Simulation summary

| formula | space group | theory | density [g/cm³] | energy above competing phases [meV/atom] | cohesive energy [eV/atom] |
|---|---|---|---|---|---|
| YSbO$_{4}$ | P-1 | r2SCAN | 6.08 | -62 | 5.63 |